Computed values

Crystal, Symmetry, System, Functional, Remark, Result
CuAg, "R-3m, rhombohedral", -, rVV10, -, density of states within about 0.4 eV of the Fermi level 0.282 states/eV per atom
AgSe2O5, "P-1, triclinic", "Cu on the Ag site, 1 in 4", r2SCAN+D3(BJ), -, net spin moment of the cell 0.000 μB; largest spin moment on one atom 0.615 μB
GaCoZr2, "P21/m, monoclinic", -, r2SCAN, -, lattice constant a 5.500 Å; lattice constant b 3.830 Å; lattice constant c 7.267 Å; density 7.202 g/cm³; mean distance to the nearest neighbour 2.581 Å; β of the conventional cell 110.4 °
FeCo(110) slab, "Pm-3m, cubic", 4.0 Å film, PBEsol, -, work function 4.85 eV
GaAl5Au3La3, "Cm, monoclinic", -, PET-OMat-S (machine-learned potential), -, energy of formation -0.63 eV/atom
Sc4SbAs3O12, "R3m, rhombohedral", -, PBEsol, -, hole mass (harmonic mean over directions) 1.791 m_e; shear modulus (Hill average) 31.62 GPa; Young's modulus (Hill average) 84.81 GPa; elastic constant C11 181.0 GPa; elastic constant C12 102.8 GPa; elastic constant C13 51.94 GPa
Ti2Ni, I4/mmm, "(101) surface, 14.2 Å film", LDA, doubtful: it includes the strain energy of another functional's geometry, surface energy 2.56 J/m2
A15 V3Ir, Pm-3n, "Zn substituting for Ir, 1 in 8", HISS, -, density of states within about 0.4 eV of the Fermi level 0.465 states/eV per atom
Ga3AlPAs3, P3m1, "(11-20) surface, 4.0 Å film", PBEsol, -, electron affinity 3.81 eV
IrSr3O6, "R-3, rhombohedral", "N on the O site (site 1 of 2), 1 in 24", HSE06, not the ground state, lattice constant a 9.813 Å; lattice constant c 11.43 Å; mean distance from the doped site to its nearest neighbour 1.682 Å; change in volume per atom 0.403 %
RuPd2NiGe2, P42/nmc, "(100) surface, 5.5 Å film", HSE06, -, density of states within about 0.2 eV of the Fermi level 0.316 states/eV per atom
ZnS2C2O6F6, "R-3, rhombohedral", "ultrathin sheet, 1 layer", MVS, -, ionization energy 8.32 eV
Sc4GeTe4, "C2/m, monoclinic", "I on the Te site (4-fold site), 1 in 24", HSE06, -, substitution energy 0.03 eV
HfZrCSi, P4/mmm, "(110) surface, 7.5 Å film", PBEsol, -, density of states within about 0.2 eV of the Fermi level 0.272 states/eV per atom
Sn3AgPd5(11-20) slab, "P63/mcm, hexagonal", 7.9 Å film, r2SCAN+rVV10, -, theoretical band gap 0.00 eV
PbSn5Se6, C2/m, "(010) surface, 19.0 Å film", r2SCAN, -, surface energy 0.30 J/m2